With r2SCAN meta-GGA, we obtain for MAB phase Mn2AlB2 an average interband ε₂ between 800 and 2500 nm of 27.
Calculations on CaPbLa2O6 (R3, no. 146) with r2SCAN meta-GGA yield a main component Vzz of the EFG tensor at Ca of 1.64 ×10²¹ V/m², an EFG asymmetry (Ca) of 0.00, an absolute value of eQV_zz/h at the calcium nucleus of 1.62 MHz, a highest Ca NQR frequency of 0.346 MHz, a main component Vzz of the EFG tensor at Pb of 3.71 ×10²¹ V/m² and an EFG asymmetry (Pb) of 0.00.
With r2SCAN meta-GGA, we obtain for cristobalite-like BPO4 an energy spacing of the two uppermost valence bands of 0.00 eV.
Calculations on Ba3Zn2P4 (C2/m, no. 12) with r2SCAN+rVV10 yield a single-crystal elastic constant C46 of 8.7 GPa.
Calculations on Pt3AlB (R-3c) with r2SCAN meta-GGA yield an ε′(633 nm) of 10 and an imaginary dielectric function ε2(633 nm) of 21.
With r2SCAN+rVV10, we obtain for LaPdSb2 (P4/nmm) an absorptive part of the interband relative permittivity at 0.5 eV of 82, an absorptive part of the interband relative permittivity at 0.75 eV of 45, an absorptive part of the interband relative permittivity at 1 eV of 32, an absorptive part of the interband relative permittivity at 1.25 eV of 16, an absorptive part of the interband relative permittivity at 1.5 eV of 12 and an absorptive part of the interband relative permittivity at 2 eV of 9.6.
With r2SCAN+rVV10, we obtain for Sr3LaBi4Cu2O12 (P1, no. 1) a DOS at EF with SOC of 0.11 per eV per atom.
With r2SCAN+rVV10, we obtain for Sn2Bi (Fmmm, no. 69) a 5s-projected electron count per Sn site in the occupied bands of 1.6, an occupied Sn 5s band center relative to the Fermi level of -6.83 eV, a 5p-projected electron count per Sn site in the occupied bands of 2.4, an occupied Sn 5p band center relative to the Fermi level of -3.14 eV, a 6s-projected electron count per Bi site in the occupied bands of 1.8 and an occupied Bi 6s band center relative to the Fermi level of -10.90 eV.